DFT results

[r2SCAN meta-GGA] MnCu₈Zn₂ (P1̄): average volume of manganese atoms by Bader partitioning = 11.3 Å3, average volume of copper atoms by Bader partitioning = 12.2 Å3, average volume of zinc atoms by Bader partitioning = 11.9 Å3
[r2SCAN+rVV10] YAgS₂ (R3̄m): average volume of silver atoms by Bader partitioning = 30.5 Å3, average volume of yttrium atoms by Bader partitioning = 14.4 Å3, average volume of sulfur atoms by Bader partitioning = 30.5 Å3
[r2SCAN meta-GGA] NiPtZn6 (Fmmm): average volume of nickel atoms by Bader partitioning = 12.6 Å3, average volume of platinum atoms by Bader partitioning = 19.4 Å3, average volume of zinc atoms by Bader partitioning = 12.6 Å3
[r2SCAN meta-GGA] Y₄Sc₂C₃S₃ (C2/c): average volume of yttrium atoms by Bader partitioning = 14.0 Å3, average volume of scandium atoms by Bader partitioning = 10.5 Å3, average volume of carbon atoms by Bader partitioning = 20.1 Å3, average volume of sulfur atoms by Bader partitioning = 26.1 Å3
[r2SCAN+rVV10] Fr₂Cl₁₃ (P1̄): average volume of francium atoms by Bader partitioning = 42.2 Å3, average volume of chlorine atoms by Bader partitioning = 29.1 Å3
[r2SCAN+rVV10] C10H14DyN3O10 (P-1): average volume of nitrogen atoms by Bader partitioning = 11.3 Å3, average volume of hydrogen atoms by Bader partitioning = 5.6 Å3, average volume of dysprosium atoms by Bader partitioning = 12.7 Å3, average volume of carbon atoms by Bader partitioning = 9.7 Å3, average volume of oxygen atoms by Bader partitioning = 14.4 Å3
[r2SCAN meta-GGA] Ta₆Cr₃Fe₃C₂ (Imm2): average volume of tantalum atoms by Bader partitioning = 14.3 Å3, average volume of chromium atoms by Bader partitioning = 12.5 Å3, average volume of iron atoms by Bader partitioning = 13.7 Å3, average volume of carbon atoms by Bader partitioning = 11.0 Å3
[r2SCAN+rVV10] La2Fe2I (P63/mmc): average volume of lanthanum atoms by Bader partitioning = 25.2 Å3, average volume of iron atoms by Bader partitioning = 20.2 Å3, average volume of iodine atoms by Bader partitioning = 42.3 Å3